| Formula | Symmetry | Case | Functional | Remark | Result |
|---|---|---|---|---|---|
| Mn2PBr | Cm | -1% uniaxial strain along [100] | r2SCAN | - | magnetization M 0.00 μB/atom |
| Ag2CdLi | #225 | - | PET-OMAD-S (machine-learned potential) | without LO-TO splitting | highest optical phonon frequency at Γ 312 cm^-1 |
| SnTa2Zn | #47 | - | SCAN | - | density of states N(E) averaged over approximately E_F ± 0.2 eV 0.469 states/eV per atom |
| Li2NbO6Ta | #146 | +2.25% biaxial strain in the (10-10) plane | RPBE | doubtful | electron band mass 2.67 mₑ |
| SbScSeTe2 | - | sheet | PBEsol | doubtful | E_vac − E_VBM 5.69 eV |
| S4Se2TiZr2 | #164 | - | AM05 | doubtful: it includes the strain energy of another functional's geometry | ΔE_f -1.40 eV per atom |
| Ba2O6SnTi | #123 | -0.8% biaxial strain in the (001) plane | PBE | - | lattice constant a 5.757 Å; lattice constant c 4.150 Å; density ρ 6.488 g/cc; mean nearest-neighbour distance 2.188 Å; smallest first-neighbour distance of tin 2.075 Å; maximum first-shell bond length around tin 2.091 Å |
| BGa2N3 | #146 | - | r2SCAN | - | density ρ 5.651 g/cc; mean nearest-neighbour distance 1.715 Å; lattice constant a 5.164 Å; lattice constant c 14.68 Å; avg. NN distance at the B site (4 neighbors) 1.670 Å |
| Ba2O9SrTi3 | #164 | - | PBE | - | electron band mass 0.60 mₑ |
| IrMg3 | #194 | +4.5% biaxial strain in the (0001) plane | PBE | - | calculated band gap E_g 0.00 eV |
| chalcopyrite cadmium germanium diarsenide | - | +0.75% biaxial strain in the (001) plane | PBEsol | - | total energy per atom referenced to zero strain 0.636 meV per atom; ⟨σ_∥⟩ (tension positive) 0.576 GPa |
| CuCo2O4 (copper cobaltite) | #74 | - | r2SCAN | - | magnetization M 0.71 μB/atom |
| CGe7 | #156 | - | LDA | - | min. optical phonon freq. at Γ (imag. as negative) 50.48 cm^-1 |
| BiNbTe4 | Imma | -0.5% biaxial strain in the (010) plane | r2SCAN | - | calculated band gap E_g 0.00 eV |
| O9Sb2V4 | #55 | - | PBE+U | - | mean atomic volume 14.2 Å3/atom |
| La2NiS6Zn | #148 | - | PET-OMAD-S (machine-learned potential) | - | min. optical phonon freq. at Γ (imag. as negative) 53.78 cm^-1 |